Relaxed structures from a DFT study of an O vacancy near the interface of Hf0.5Zr0.5O2/SiO2 on Si(001)

They can include metastable forms and reference structures, such as a clean host or a free molecule. Learned potentials proposed many of the starting structures, and made any amorphous part.

A periodic cell (H4Hf17O129Si122Zr16, charge +2), relaxed in r2SCAN:
288
Lattice="10.8885 0 0 0 10.8885 0 1.0861 -0.355 38.0228" pbc="T T T"
O 2.867 2.755 0.092
O 8.34 8.132 0.144
Si 4.038 3.886 0.294
Si 9.459 9.31 0.285
Si 1.616 1.754 0.423
Si 2.026 7.103 0.386
Si 4.128 9.429 0.419
Si 7.213 7.005 0.489
Si 7.513 1.828 0.609
Si 9.187 3.599 0.609
Si 0.253 8.187 1.545
Si 2.849 0.083 1.62
Si 8.488 0.047 1.74
Si 5.676 2.818 1.669
Si 3.036 5.497 1.718
Si 5.651 8.227 1.74
Si 0.12 2.793 1.845
Si 8.321 5.418 1.787
Si 4.283 1.409 2.989
Si 9.797 6.824 2.995
Si 1.548 9.563 3.003
Si 1.573 4.186 3.071
Si 4.362 6.831 3.126
Si 7.044 9.594 3.062
Si 9.807 1.324 3.198
Si 6.944 4.139 3.161
Si 5.641 0.054 4.393
Si 8.367 2.735 4.439
Si 2.94 2.769 4.383
Si 0.227 5.518 4.44
Si 2.93 8.215 4.385
Si 8.42 8.19 4.377
Si 0.277 -0.024 4.499
Si 5.662 5.496 4.539
Si 1.624 1.398 5.796
Si 7.001 1.389 5.784
Si 4.269 4.107 5.805
Si 9.749 4.117 5.778
Si 1.586 6.87 5.781
Si 7.075 6.861 5.812
Si 9.754 9.523 5.798
Si 4.3 9.565 5.769
Si 8.381 0.021 7.115
Si 0.23 2.752 7.136
Si 5.653 2.752 7.141
Si 2.929 5.497 7.136
Si 5.678 8.214 7.143
Si 2.967 0.04 7.165
Si 8.409 5.472 7.169
Si 0.225 8.182 7.165
Si 4.336 1.396 8.528
Si 9.734 1.383 8.482
Si 1.583 4.137 8.492
Si 7.015 4.103 8.502
Si 4.312 6.83 8.499
Si 9.765 6.829 8.54
Si 1.589 9.548 8.505
Si 7.049 9.568 8.506
Si 11.073 -0.003 9.835
Si 2.975 2.804 9.835
Si 5.716 0.039 9.873
Si 8.361 2.727 9.856
Si 5.667 5.465 9.869
Si 11.121 5.463 9.886
Si 2.969 8.198 9.866
Si 8.387 8.197 9.881
Si 1.582 1.399 11.071
Si 9.702 4.108 11.193
Si 1.604 6.836 11.228
Si 7.013 6.833 11.23
Si 4.382 9.545 11.206
Si 7.046 1.373 11.293
Si 4.337 4.118 11.277
Si 9.723 9.553 11.275
Si 2.997 0.108 12.393
Si 11.072 2.672 12.424
Si 2.983 5.522 12.612
Si 8.37 5.485 12.584
Si 5.705 8.185 12.649
Si 11.125 8.187 12.588
Si 8.345 -0.026 12.707
Si 5.698 2.742 12.664
Si 1.533 4.052 13.708
Si 1.703 9.621 13.727
Si 4.3 1.325 13.939
Si 9.807 1.342 13.927
Si 7.053 4.127 14.027
Si 9.754 6.836 13.965
Si 4.286 6.899 14.065
Si 7.021 9.497 14.175
Si 0.586 0.196 15.137
Si 2.63 2.525 15.051
Si 10.956 5.189 15.091
Si 8.759 2.981 15.202
Si 3.308 8.764 15.191
Si 5.105 10.407 15.25
Si 5.897 5.747 15.329
Si 8.249 7.863 15.493
O 1.588 1.396 15.64
O 9.869 4.092 15.733
O 7.073 6.777 15.806
H 0.856 5.809 16.182
O 3.059 3.39 16.375
O 8.189 2.206 16.538
O 11.19 10.217 16.517
H 5.361 -0.058 16.66
O 2.495 8.605 16.651
O 5.227 5.312 16.76
O 8.889 8.109 17.017
Si 1.284 9.325 17.459
Si 2.597 3.408 17.912
Si 7.9 2.663 18.049
O 10.018 5.923 18.047
O 6.453 3.394 18.073
O 1.075 3.994 18.091
Si 5.341 4.564 18.164
Si 9.805 7.519 18.214
O 11.251 8.231 18.218
O 2.668 1.902 18.479
O 9.224 3.485 18.556
Si 10.507 4.495 18.634
O 1.955 10.243 18.617
O 3.826 4.195 18.656
O 7.679 1.406 19.024
Si 2.062 0.749 19.391
O 5.964 5.489 19.361
O 9.118 7.773 19.712
O 0.575 1.282 19.852
O 6.778 10.051 20.071
O 10.744 4.711 20.236
Si 7.631 0.526 20.353
O 9.207 0.218 20.721
O 2.963 0.543 20.727
Si 6.347 5.111 20.877
Si 10.538 1.01 21.118
O 7.81 4.529 21.257
Si 9.251 7.971 21.307
Hf 6.042 8.725 21.299
O 5.252 4.059 21.51
O 6.294 6.58 21.592
O 7.067 1.245 21.689
Zr 9.763 4.451 21.836
O 3.275 5.724 21.816
O 10.328 8.994 21.831
O 10.158 2.364 22.022
O 4.186 8.24 22
O 9.406 6.554 22.145
O 7.859 8.445 22.086
O 2.732 3.137 22.151
O 1.63 7.749 22.208
O 11.452 0.33 22.314
Si 3.853 4.28 22.25
Si 3.073 7.178 22.464
Hf 2.891 1.035 22.605
O 5.635 10.097 22.679
O 11.281 4.85 23.231
Zr 0.781 9.235 23.223
Zr 7.583 6.54 23.344
Hf 6.587 0.811 23.561
O 4.653 1.609 23.58
O 2.74 10.058 23.551
O 1.612 1.837 23.947
O 6.431 4.918 23.914
Hf 10.432 1.582 24.038
O 3.856 4.386 23.95
O 8.416 1.97 24.066
O 8.86 4.867 24.066
O 3.366 7.136 24.135
O 5.904 7.533 24.16
Zr 4.584 9.165 24.246
Hf 1.783 3.846 24.271
O 11.504 7.822 24.75
O 10.522 10.588 24.737
Zr 10.429 6.038 24.842
O 8.725 7.41 24.842
O 6.604 10.12 24.967
Zr 7.526 3.586 25.1
Hf 5.002 5.872 25.053
O 10.924 3.087 25.353
O 6.464 1.738 25.494
Zr 4.415 2.338 25.629
O 1.359 5.463 25.566
O 4.312 0.053 25.653
O 2.606 3.073 26.03
O 5.548 4.01 26.108
Hf 2.185 7.297 26.096
O 3.788 8.628 26.189
O 6.623 6.273 26.361
O 3.719 5.932 26.588
Zr 6.163 -0.056 26.818
Hf 8.261 7.532 26.794
Hf 10.662 10.444 26.767
O 1.537 0.734 26.938
O 9.883 6.118 26.869
O 1.392 9.13 26.923
O 9.837 1.372 26.992
O 7.991 3.783 27.011
Zr 3.096 10.309 27.239
Hf 0.953 2.663 27.281
O 9.779 8.724 27.38
O 4.622 1.511 27.487
O 6.905 8.956 27.507
Zr 6.442 4.995 27.954
O 1.894 6.982 28.142
O 7.106 1.104 28.27
O 10.332 3.722 28.277
Hf 8.786 2.327 28.401
O 2.206 3.788 28.439
O 4.827 10.086 28.546
Zr 3.277 5.554 28.621
O 7.944 6.315 28.587
O 4.843 3.963 28.761
Hf 9.756 5.546 28.884
O 5.157 6.549 28.867
O 10.551 10.445 28.923
Zr 11.47 8.559 28.974
Zr 5.563 2.181 29.228
Hf 5.843 8.378 29.217
O 2.368 9.731 29.171
O 0.97 1.832 29.428
O 7.334 3.531 29.435
O 10.709 6.942 29.862
O 3.845 1.427 30.038
O 9.204 1.828 30.306
Hf 2.362 2.949 30.317
O 7.392 8.43 30.362
O 2.771 5.118 30.475
Hf 3.481 10.375 30.588
Zr 10.842 0.485 30.688
O 9.577 4.58 30.824
O 4.667 8.799 30.894
O 11.507 9.279 30.958
O 5.868 2.527 31.339
Zr 7.924 3.235 31.526
O 1.967 0.827 31.658
O 1.059 3.592 31.77
Si 7.673 8.474 31.948
O 3.543 3.387 32.115
Si 10.612 4.449 32.06
O 7.084 4.971 32.111
O 2.455 7.266 32.244
O 9.108 7.837 32.245
Hf 11.078 7.886 32.321
O 9.872 0.164 32.426
O 7.454 9.997 32.425
Si 4.852 2.598 32.624
Zr 2.582 5.213 32.576
O 11.26 5.827 32.578
O 6.465 7.621 32.733
O 3.158 9.84 32.708
O 7.789 1.727 32.759
O 4.267 1.114 32.978
O 4.734 5.967 32.997
Hf 4.101 7.996 33.003
Si 8.398 0.268 33.078
Si 2.751 0.485 33.084
Si 6.395 5.978 33.143
O 9.754 3.611 33.171
O 5.446 3.341 33.937
O 11.146 8.806 34.016
O 1.919 0.8 34.384
O 2.413 5.298 34.508
O 7.208 5.908 34.542
O 8.241 0.087 34.684
O 3.452 7.682 34.829
Si 9.979 3.461 34.855
O 11.512 2.906 35.139
O 8.771 2.538 35.349
O 9.64 4.959 35.344
O 9.27 7.509 35.294
O 3.476 2.583 35.369
Si 1.957 1.976 35.535
Si 5.106 2.833 35.484
Si 2.464 6.555 35.537
Si 10.734 8.224 35.482
O 6.184 1.598 35.612
Si 8.489 6.109 35.555
Si 7.794 1.274 35.698
O 11.851 7.097 35.776
O 5.441 3.858 36.695
O 10.793 9.308 36.695
O 1.885 1.278 36.982
O 2.896 5.978 36.973
O 7.859 6.047 37.037
O 8.148 0.819 37.182
H 5.861 9.644 37.227
H 10.727 3.641 37.279
O 4.126 7.945 37.945

A periodic cell (H4Hf17O129Si122Zr16, charge +1, net moment 1 μB), relaxed in r2SCAN:
288
Lattice="10.8885 0 0 0 10.8885 0 1.0861 -0.355 38.0228" pbc="T T T"
O 2.871 2.748 0.113
O 8.337 8.13 0.162
Si 4.048 3.875 0.279
Si 9.466 9.3 0.264
Si 1.618 1.744 0.412
Si 2.027 7.085 0.368
Si 4.128 9.42 0.417
Si 7.216 6.993 0.48
Si 7.516 1.822 0.596
Si 9.191 3.594 0.607
Si 0.256 8.174 1.531
Si 2.848 0.074 1.618
Si 8.493 0.039 1.725
Si 5.68 2.809 1.664
Si 3.041 5.486 1.707
Si 5.652 8.214 1.735
Si 0.121 2.78 1.84
Si 8.321 5.409 1.788
Si 4.284 1.401 2.984
Si 9.798 6.817 2.99
Si 1.545 9.552 2.995
Si 1.574 4.178 3.061
Si 4.358 6.822 3.12
Si 7.045 9.588 3.051
Si 9.803 1.316 3.192
Si 6.941 4.131 3.16
Si 5.641 0.044 4.386
Si 8.363 2.726 4.437
Si 2.937 2.761 4.378
Si 0.226 5.508 4.433
Si 2.926 8.206 4.38
Si 8.417 8.183 4.37
Si 0.272 -0.034 4.492
Si 5.656 5.489 4.535
Si 1.618 1.39 5.79
Si 6.995 1.381 5.781
Si 4.262 4.1 5.802
Si 9.745 4.11 5.774
Si 1.581 6.862 5.778
Si 7.069 6.855 5.807
Si 9.748 9.516 5.795
Si 4.295 9.558 5.764
Si 8.374 0.013 7.115
Si 0.223 2.744 7.134
Si 5.646 2.744 7.138
Si 2.92 5.489 7.136
Si 5.671 8.207 7.141
Si 2.96 0.032 7.161
Si 8.402 5.464 7.165
Si 0.217 8.174 7.162
Si 4.324 1.391 8.527
Si 9.725 1.376 8.481
Si 1.572 4.13 8.492
Si 7.006 4.096 8.5
Si 4.304 6.823 8.498
Si 9.755 6.822 8.538
Si 1.579 9.542 8.503
Si 7.039 9.56 8.506
Si 11.063 -0.011 9.835
Si 2.963 2.797 9.838
Si 5.705 0.034 9.872
Si 8.351 2.72 9.857
Si 5.656 5.457 9.87
Si 11.107 5.455 9.887
Si 2.958 8.192 9.864
Si 8.376 8.188 9.882
Si 1.567 1.394 11.076
Si 9.687 4.101 11.198
Si 1.591 6.83 11.226
Si 7.001 6.824 11.234
Si 4.368 9.543 11.205
Si 7.032 1.368 11.295
Si 4.324 4.112 11.28
Si 9.711 9.546 11.276
Si 2.983 0.104 12.397
Si 11.054 2.666 12.432
Si 2.967 5.516 12.613
Si 8.352 5.474 12.595
Si 5.69 8.182 12.646
Si 11.111 8.179 12.59
Si 8.331 -0.032 12.708
Si 5.684 2.736 12.67
Si 1.517 4.047 13.712
Si 1.685 9.618 13.728
Si 4.282 1.322 13.946
Si 9.784 1.337 13.938
Si 7.03 4.12 14.044
Si 9.739 6.828 13.967
Si 4.267 6.903 14.059
Si 7.005 9.49 14.174
Si 0.567 0.191 15.14
Si 2.612 2.525 15.063
Si 10.937 5.181 15.098
Si 8.732 2.968 15.228
Si 3.288 8.763 15.197
Si 5.868 5.753 15.333
Si 5.09 10.403 15.252
Si 8.236 7.859 15.495
O 1.571 1.39 15.636
O 9.849 4.083 15.729
O 7.058 6.772 15.796
H 0.841 5.799 16.186
O 3.029 3.393 16.383
O 11.17 10.21 16.514
O 8.173 2.198 16.568
H 5.351 -0.063 16.66
O 2.475 8.608 16.653
O 5.17 5.355 16.756
O 8.876 8.106 17.011
Si 1.265 9.328 17.47
Si 2.577 3.412 17.929
O 6.451 3.472 18.032
O 10.001 5.92 18.037
Si 7.87 2.691 18.075
O 1.057 4.001 18.107
Si 5.316 4.615 18.168
Si 9.783 7.515 18.222
O 11.231 8.229 18.216
O 2.658 1.903 18.482
O 9.214 3.483 18.566
O 1.936 10.253 18.614
O 3.809 4.208 18.656
Si 10.49 4.504 18.664
O 7.569 1.467 19.07
Si 2.05 0.755 19.408
O 5.928 5.553 19.351
O 9.084 7.773 19.703
O 11.451 1.294 19.849
O 6.704 10.102 20.134
O 10.718 4.743 20.252
Si 7.582 0.57 20.397
O 9.172 0.262 20.67
O 2.957 0.542 20.731
Si 6.321 5.18 20.874
Si 10.503 1.04 21.11
O 7.784 4.583 21.207
Si 9.228 7.985 21.302
Hf 6.021 8.783 21.4
O 5.23 4.117 21.484
O 6.256 6.644 21.599
O 3.245 5.775 21.739
O 7.059 1.255 21.759
O 10.302 9.03 21.773
Zr 9.716 4.475 21.858
O 10.121 2.396 21.997
O 4.13 8.303 22.011
O 2.734 3.174 22.104
O 9.379 6.581 22.147
O 7.856 8.475 22.098
Si 3.828 4.341 22.22
O 1.581 7.795 22.177
O 11.394 0.354 22.305
Si 3.012 7.203 22.428
Hf 2.879 1.101 22.607
O 5.719 10.039 22.922
O 11.256 4.875 23.215
Zr 0.71 9.272 23.216
Zr 7.552 6.593 23.384
O 4.596 1.592 23.612
O 2.658 10.105 23.561
Hf 6.667 0.831 23.665
O 1.573 1.892 23.898
O 3.818 4.476 23.901
O 6.384 4.976 23.886
Hf 10.408 1.625 24.045
O 8.826 4.916 24.031
O 8.422 2.094 24.06
O 3.295 7.151 24.099
O 5.863 7.592 24.228
Zr 4.386 9.105 24.22
Hf 1.777 3.89 24.265
O 11.454 7.853 24.74
O 10.549 10.628 24.727
Zr 10.4 6.055 24.838
O 8.707 7.421 24.857
Zr 7.48 3.67 25.114
Hf 4.974 5.891 25.091
O 7.346 10.405 25.104
O 10.922 3.125 25.343
O 6.438 1.86 25.461
O 1.33 5.484 25.548
O 4.613 -0.136 25.592
Zr 4.418 2.312 25.662
O 2.606 3.097 25.985
O 5.452 4.037 26.111
Hf 2.104 7.31 26.135
O 3.701 8.619 26.178
O 6.659 6.177 26.341
O 3.659 5.982 26.589
Zr 6.381 -0.098 26.757
Hf 8.237 7.487 26.824
Hf 10.673 10.436 26.754
O 1.625 0.735 26.9
O 9.897 6.135 26.873
O 1.383 9.158 26.949
O 9.933 1.402 27.004
O 8.001 3.754 26.998
Hf 0.966 2.661 27.26
Zr 3.184 10.33 27.269
O 4.562 1.397 27.444
O 9.739 8.75 27.381
O 6.843 8.883 27.494
Zr 6.399 4.878 28.02
O 7.178 1.093 28.213
O 1.828 6.985 28.153
O 10.347 3.742 28.266
Hf 8.82 2.344 28.387
O 2.193 3.827 28.384
Zr 3.28 5.578 28.63
O 7.95 6.283 28.598
O 4.834 10.075 28.681
Hf 9.764 5.557 28.902
O 5.139 6.546 28.88
O 10.572 10.469 28.916
O 4.706 3.974 28.972
Zr 11.463 8.578 28.98
Zr 5.607 2.189 29.184
O 2.382 9.744 29.154
Hf 5.844 8.349 29.262
O 1.013 1.851 29.406
O 7.389 3.535 29.475
O 10.674 6.983 29.904
O 3.843 1.433 30.013
Hf 2.43 2.986 30.244
O 9.24 1.829 30.304
O 7.42 8.424 30.376
O 2.629 5.191 30.461
Hf 3.539 10.375 30.553
Zr 10.887 0.51 30.676
O 9.628 4.561 30.828
O 4.67 8.742 30.937
O 11.53 9.287 30.957
O 5.931 2.494 31.332
Zr 7.961 3.222 31.518
O 1.994 0.795 31.643
O 1.117 3.539 31.777
O 3.631 3.453 32.025
Si 10.677 4.41 32.049
Si 7.703 8.47 31.96
O 7.117 4.968 32.115
O 2.468 7.279 32.261
O 9.128 7.823 32.272
Hf 11.1 7.858 32.277
O 9.918 0.168 32.426
O 7.494 9.996 32.434
Zr 2.619 5.22 32.546
Si 4.89 2.619 32.58
O 11.3 5.8 32.566
O 3.229 9.856 32.732
O 7.837 1.728 32.786
O 6.497 7.621 32.752
O 4.265 1.169 32.98
O 4.758 5.971 32.989
Hf 4.12 8.005 33
Si 8.447 0.267 33.074
Si 2.775 0.491 33.064
Si 6.417 5.975 33.135
O 9.807 3.595 33.175
O 5.457 3.355 33.92
O 11.174 8.761 33.998
O 1.938 0.804 34.37
O 2.42 5.281 34.496
O 7.218 5.894 34.549
O 8.291 0.078 34.688
Si 10.009 3.457 34.845
O 3.468 7.669 34.843
O 11.536 2.904 35.165
O 9.659 4.949 35.35
O 9.282 7.498 35.309
O 8.807 2.537 35.366
O 3.499 2.575 35.385
Si 1.98 1.968 35.523
Si 5.129 2.828 35.454
Si 8.503 6.094 35.546
Si 2.478 6.537 35.518
Si 10.757 8.2 35.461
O 6.212 1.599 35.588
Si 7.823 1.272 35.677
O 11.868 7.081 35.802
O 5.458 3.837 36.69
O 10.8 9.29 36.682
O 1.903 1.262 36.975
O 2.912 5.955 36.965
O 7.873 6.03 37.036
O 8.145 0.818 37.176
H 5.863 9.639 37.229
H 10.745 3.652 37.289
O 4.126 7.937 37.952

A periodic cell (H4Hf17O129Si122Zr16, charge +1, net moment 1 μB), relaxed in r2SCAN:
288
Lattice="10.8885 0 0 0 10.8885 0 1.0861 -0.355 38.0228" pbc="T T T"
O 2.866 2.749 0.124
O 8.335 8.129 0.157
Si 4.045 3.873 0.286
Si 9.463 9.301 0.255
Si 1.611 1.75 0.433
Si 2.02 7.087 0.392
Si 4.122 9.417 0.422
Si 7.215 6.994 0.482
Si 7.52 1.82 0.582
Si 9.195 3.596 0.607
Si 0.25 8.184 1.54
Si 2.846 0.075 1.625
Si 8.494 0.041 1.722
Si 5.684 2.805 1.659
Si 3.043 5.487 1.719
Si 5.652 8.217 1.738
Si 8.322 5.41 1.788
Si 0.117 2.788 1.858
Si 4.286 1.403 2.986
Si 9.796 6.821 2.994
Si 1.543 9.556 3.004
Si 1.576 4.182 3.075
Si 4.361 6.825 3.128
Si 7.047 9.591 3.052
Si 9.8 1.316 3.198
Si 6.943 4.13 3.158
Si 5.644 0.048 4.39
Si 8.363 2.729 4.441
Si 2.942 2.763 4.384
Si 0.227 5.516 4.441
Si 2.927 8.209 4.387
Si 8.418 8.188 4.375
Si 0.272 -0.029 4.501
Si 5.662 5.489 4.538
Si 1.622 1.395 5.797
Si 6.997 1.385 5.787
Si 4.268 4.103 5.809
Si 9.748 4.114 5.778
Si 1.583 6.867 5.787
Si 7.073 6.857 5.812
Si 9.75 9.519 5.802
Si 4.298 9.563 5.769
Si 8.377 0.019 7.121
Si 5.651 2.749 7.146
Si 0.227 2.751 7.139
Si 2.925 5.493 7.141
Si 5.675 8.211 7.145
Si 2.966 0.038 7.168
Si 8.408 5.47 7.171
Si 0.221 8.18 7.171
Si 4.331 1.396 8.534
Si 9.731 1.382 8.485
Si 1.577 4.136 8.499
Si 7.014 4.102 8.507
Si 4.308 6.829 8.502
Si 9.76 6.827 8.547
Si 1.585 9.548 8.51
Si 7.042 9.568 8.511
Si 11.07 -0.001 9.841
Si 2.97 2.803 9.845
Si 5.708 0.039 9.883
Si 8.361 2.726 9.863
Si 5.663 5.465 9.873
Si 11.115 5.463 9.896
Si 2.965 8.198 9.871
Si 8.382 8.199 9.887
Si 1.579 1.398 11.085
Si 9.7 4.104 11.206
Si 1.6 6.838 11.236
Si 7.003 6.838 11.234
Si 4.369 9.549 11.218
Si 7.042 1.375 11.3
Si 4.331 4.122 11.285
Si 9.719 9.556 11.281
Si 2.983 0.104 12.418
Si 11.075 2.673 12.444
Si 2.98 5.529 12.624
Si 8.359 5.487 12.583
Si 11.123 8.193 12.595
Si 8.342 -0.022 12.715
Si 5.69 2.744 12.67
Si 5.694 8.19 12.659
Si 1.54 4.056 13.727
Si 1.685 9.624 13.763
Si 9.803 1.343 13.943
Si 4.294 1.327 13.952
Si 7.033 4.143 14.028
Si 9.747 6.837 13.956
Si 4.27 6.918 14.083
Si 7.013 9.499 14.18
Si 2.634 2.53 15.081
Si 10.954 5.202 15.091
Si 0.574 0.2 15.181
Si 8.746 3 15.187
Si 3.291 8.779 15.237
Si 5.876 5.761 15.343
Si 5.102 10.413 15.265
Si 8.248 7.862 15.485
O 1.583 1.404 15.646
O 9.86 4.105 15.711
O 7.07 6.778 15.8
H 0.853 5.826 16.18
O 3.066 3.359 16.419
O 8.163 2.234 16.512
O 11.202 10.253 16.58
H 5.372 -0.043 16.669
O 2.49 8.643 16.703
O 5.186 5.358 16.77
O 8.908 8.108 16.988
Si 1.284 9.356 17.539
Si 7.883 2.693 18.028
Si 2.595 3.395 17.96
O 6.464 3.473 18.043
O 10.031 5.92 18.025
O 1.072 3.989 18.102
Si 5.328 4.614 18.181
Si 9.79 7.512 18.216
O 11.226 8.252 18.255
O 9.228 3.475 18.537
O 2.669 1.904 18.561
O 3.824 4.209 18.674
Si 10.504 4.497 18.652
O 1.966 10.255 18.706
O 7.592 1.404 18.934
O 5.942 5.545 19.369
Si 2.058 0.766 19.503
O 9.021 7.731 19.669
O 11.442 1.278 19.893
O 6.714 10.048 20.019
O 10.728 4.733 20.242
Si 7.572 0.529 20.27
O 9.145 0.231 20.606
O 2.928 0.599 20.859
Si 6.366 5.156 20.88
Si 10.445 1.018 21.111
O 7.823 4.527 21.186
Si 9.218 7.98 21.259
Hf 6.028 8.764 21.321
O 5.276 4.107 21.517
O 7.03 1.275 21.593
O 6.359 6.627 21.593
O 10.386 8.958 21.618
O 3.296 5.74 21.781
Zr 9.742 4.46 21.854
O 10.087 2.39 21.981
O 4.183 8.227 21.971
O 9.364 6.585 22.137
O 7.873 8.539 22.088
O 2.773 3.156 22.226
O 1.588 7.664 22.204
Si 3.882 4.318 22.275
O 11.203 0.298 22.363
Si 3.058 7.178 22.453
O 5.49 10.224 22.606
Hf 3.061 1.027 22.765
Zr 0.719 9.207 23.148
O 11.282 4.804 23.25
Zr 7.602 6.611 23.397
O 2.631 9.954 23.361
Hf 6.557 0.898 23.47
O 4.819 1.894 23.518
O 1.595 1.805 23.878
O 6.457 4.972 23.902
Hf 10.424 1.521 24.013
O 8.398 1.969 24.009
O 3.846 4.509 23.952
O 8.869 4.89 24.055
O 3.377 7.189 24.133
O 5.91 7.589 24.164
Zr 4.523 9.211 24.218
Hf 1.823 3.816 24.252
O 11.501 7.805 24.724
O 10.495 10.53 24.719
Zr 10.465 6.025 24.852
O 8.752 7.433 24.903
O 6.417 10.178 24.886
Zr 7.523 3.607 25.088
Hf 5.033 5.9 25.065
O 3.792 0.306 25.156
O 10.923 2.992 25.402
O 6.527 1.724 25.522
O 1.408 5.464 25.559
Zr 4.498 2.246 25.718
O 2.669 3.061 25.999
O 5.576 4.021 26.091
Hf 2.218 7.343 26.062
O 3.791 8.801 26.15
O 6.68 6.251 26.394
Zr 7.249 -0.109 26.618
O 3.774 6.03 26.594
O 9.919 6.044 26.841
O 1.352 9.157 26.834
Hf 10.473 10.28 26.755
O 1.237 0.785 26.862
O 9.141 0.965 26.86
Hf 8.278 7.489 26.871
Zr 2.971 10.548 26.945
O 7.988 3.753 26.997
Hf 1.04 2.755 27.277
O 4.348 1.232 27.482
O 9.887 8.513 27.617
O 6.882 8.971 27.582
Zr 6.456 4.922 27.995
O 1.982 7.031 28.115
O 10.298 3.641 28.194
O 7.024 1.09 28.27
Hf 8.713 2.304 28.384
O 2.183 3.954 28.424
Zr 3.399 5.635 28.648
O 8.056 6.196 28.622
O 4.828 3.851 28.717
Hf 9.89 5.545 28.862
O 5.265 6.567 28.866
Zr 11.654 8.569 28.948
O 2.674 9.779 28.931
O 10.652 10.473 28.89
Zr 5.451 1.909 29.265
O 1.005 1.91 29.391
O 7.305 3.434 29.43
Hf 5.822 8.511 29.369
O 5.288 10.521 29.628
O 10.853 6.951 29.888
O 3.667 1.521 30.093
O 9.237 1.815 30.27
Hf 2.376 3.065 30.284
O 7.383 8.316 30.414
O 2.832 5.21 30.495
Zr 10.906 0.524 30.644
Hf 3.522 10.343 30.598
O 9.586 4.567 30.789
O 4.448 8.508 30.922
O 11.769 9.309 30.9
O 5.843 2.487 31.333
Zr 7.899 3.205 31.471
O 1.917 0.799 31.718
O 1.064 3.644 31.762
Si 7.709 8.419 31.994
O 3.534 3.426 32.121
Si 10.593 4.469 32.05
O 7.08 4.933 32.116
O 9.171 7.836 32.223
Hf 11.155 7.903 32.242
O 9.885 0.075 32.342
O 2.395 7.252 32.345
O 7.462 9.946 32.439
Si 4.826 2.603 32.608
Zr 2.543 5.21 32.6
O 11.222 5.844 32.594
O 7.833 1.691 32.707
O 6.506 7.581 32.786
O 3.223 9.835 32.782
Si 8.43 0.23 33.029
O 4.231 1.141 32.999
O 4.736 5.947 33.03
Hf 4.09 7.972 33.014
Si 2.737 0.466 33.101
O 9.768 3.608 33.166
Si 6.391 5.935 33.156
O 5.444 3.329 33.929
O 11.167 8.765 33.987
O 1.923 0.765 34.426
O 2.399 5.258 34.54
O 8.296 0.088 34.649
O 7.219 5.843 34.554
Si 9.995 3.456 34.837
O 3.45 7.648 34.872
O 11.519 2.89 35.148
O 8.783 2.54 35.341
O 9.264 7.493 35.288
O 3.487 2.558 35.398
O 9.664 4.945 35.36
Si 10.739 8.197 35.446
Si 1.964 1.958 35.543
Si 5.119 2.809 35.466
Si 8.499 6.083 35.547
Si 2.456 6.53 35.548
O 6.207 1.579 35.592
Si 7.82 1.263 35.661
O 11.841 7.073 35.799
O 5.453 3.824 36.693
O 10.785 9.288 36.669
O 1.877 1.281 37.005
O 2.876 5.951 36.998
O 7.871 6.03 37.038
O 8.166 0.81 37.156
H 5.854 9.635 37.232
H 10.758 3.649 37.291
O 4.123 7.93 37.959
